When the MgW4Ir5 (110) surface (space group No. 123) (7.9 Å thick) is calculated with DFT-HSE06 (remark: doubtful: it includes the strain energy of another functional's geometry), the E_surf is 3.38 J m-2.
We ran DFT-r2SCAN on a neutral Ru-on-Pt antisite in RuPt4Cu2Al (space group P4/mmm) (32-atom cell, from the pure elements) and found that its ΔEf is 0.52 eV.
When gallium on the niobium site in Li3NbO4 (space group No. 217) (1-in-4 replacement) is calculated with r²SCANh, the computed largest energy gap near the Fermi level is 3.462 eV, the computed gap between the highest occupied and lowest unoccupied levels is 1.772 eV, the net spin magnetization integrated over the cell is 2 μ_B and the maximum atom-resolved spin moment is 0.599 μ_B.
When Au2Cu3InSn6 (space group No. 164) is calculated with DFT-PBEsol, the lowest ω_opt(Γ) (< 0 if imaginary) is 34.25 cm⁻¹.
When Pt substituting for Ni (5-fold site) in ScNi2Ge3 (space group Fmmm) (1 in 8) is calculated with DFT-r2SCAN, the substitutional energy is -0.13 eV.
When neutral zinc on the cadmium site (site 1 of 6) in Cd6ZnS2Se5 (space group No. 160) (42-atom cell, chemical potentials of the pure elements) is calculated with r²SCAN+D4 (remark: doubtful: it includes the strain energy of another functional's geometry), the ΔEf is -0.14 eV.
We ran optB86b-vdW+U on iron on the silicon site in In2Si2O7 (space group No. 12) (1-in-8 replacement) and found that its net spin magnetization integrated over the cell is 3.999 μ_B and its maximum atom-resolved spin moment is 3.627 μ_B.
When a neutral Y interstitial in Y4Ag (space group I4/m) (25-atom cell, Ag-rich) is calculated with r²SCAN+SOC (remark: doubtful: it includes the strain energy of another functional's geometry), the ΔEf is 2.37 eV.
When MgY3Ir2 (space group P4/mmm) is calculated with DFT-HSE06, the electronic density of states near the Fermi level (within about 0.2 eV) is 0.477 states/eV per atom.
When the (101) surface of Sc5PtIn4 (space group P4/mmm) (9.6 Å film) is calculated with DFT-HSE06, the computed bandgap is 0.00 eV.
We ran DFT-r2SCAN on iridium on the hafnium site in hexagonal HfB2 (1-in-8 replacement) and found that its substitutional energy is 5.24 eV.
We ran r²SCAN+D3(BJ) on titanium on the niobium site (site 1 of 2) in HfNb3C4 (space group No. 65) (1-in-12 replacement) and found that its substitutional energy is -0.76 eV.
When the MgLaCuZn (110) surface (space group No. 216) (7.3 Å thick) is calculated with MS-PBEl, the vacuum work function is 3.02 eV.
We ran MACE-MPA-0 (machine-learned potential) on silicon on the platinum site (site 2 of 2) in Ni3Ti-type TiPt3 (1-in-24 replacement) and found that its substitutional energy is 0.36 eV.
When a neutral cobalt vacancy in CoPt2Ni2 (space group No. 160) (35-atom cell, chemical potentials of the pure elements) is calculated with r²SCAN+rVV10 (remark: doubtful: it includes the strain energy of another functional's geometry), the ΔEf is 1.38 eV.
We ran optB88-vdW on MgGa2Te4 (space group No. 166) (remark: doubtful: it includes the strain energy of another functional's geometry) and found that its formation energy is -0.46 eV/atom.
When ZnBi2F8 (space group No. 12) is calculated with HISS, the computed bandgap is 6.88 eV.
We ran r²SCAN+SOC on Zn substituting for Si in Hf2Si (space group I4/mcm) (1 in 8) (remark: doubtful: it includes the strain energy of another functional's geometry) and found that its substitutional energy is 1.99 eV.
When niobium on the titanium site in hexagonal TiB2 (with 12.5% niobium) is calculated with DFT (LDA), the electronic density of states near the Fermi level (within about 0.4 eV) is 0.169 states/eV per atom.
We ran revTPSS on a neutral molybdenum vacancy (site 3 of 3) in ordered W0.25Mo0.75S0.5Te1.5 (space group No. 8) (supercell of 24 atoms) and found that its computed gap between the highest occupied and lowest unoccupied levels is 0.000 eV.
When tantalum on the barium site in BaNiO3 (space group No. 186) (1-in-6 replacement) is calculated with BLYP, the computed largest energy gap near the Fermi level is 0.358 eV and the computed gap between the highest occupied and lowest unoccupied levels is 0.358 eV.
We ran WC on the InAlO3 (100) surface (space group No. 62) (10.5 Å thick) and found that its ionization energy is 6.71 eV.
We ran vdW-DF2 on a neutral Pd vacancy (site 3 of 3) in Sr2Pd4P3Sb (space group P-4m2) (30-atom cell) and found that its electronic density of states near the Fermi level (within about 0.4 eV) is 0.494 states/eV per atom.
When indium on the germanium site (site 1 of 3) in La2Cu3MnGe4 (space group No. 21) (1-in-12 replacement) is calculated with PBEsol+DMFT, the largest persistent d-electron local moment in the paramagnet is 3.398 μ_B and the largest unscreened (instantaneous) d-shell local moment is 3.570 μ_B.
We ran DFT-r2SCAN on the ScO2 (010) surface (space group No. 12) (6.7 Å thick) and found that its electron affinity χ is 1.60 eV.
When Cs2LiAgCl4 (space group No. 99) is calculated with M11, the median of the optical transition energies is 16.95 eV.
When KScSeTe (space group No. 160) is calculated with HLE17, the directional harmonic mean hole mass ⟨1/mh*⟩⁻¹ is 0.438 m₀.
When a neutral Ar interstitial in LiAgCl2 (space group P-4m2) (32-atom cell, from the pure elements) is calculated with DFT-r2SCAN, the ΔEf is 1.17 eV.
When phosphorus on the sulfur site (site 4 of 4) in TaWS4 (space group No. 160) (1-in-16 replacement) is calculated with mBEEF, the electronic density of states near the Fermi level (within about 0.4 eV) is 0.321 states/eV per atom.
When the RbMgRhCl6 (11-20) surface (space group No. 149) (6.2 Å thick) is calculated with DFT-PBEsol, the E_surf is 0.33 J m-2.
When substitutional magnesium (12-fold site) in A15 Cr (with 6.25% magnesium) is calculated with DFT (LDA), the electronic density of states near the Fermi level (within about 0.4 eV) is 0.954 states/eV per atom.
We ran DFT-HSE06 on the PdGeBi (001) surface (space group No. 12) (15.0 Å thick) and found that its electronic density of states near the Fermi level (within about 0.2 eV) is 0.374 states/eV per atom.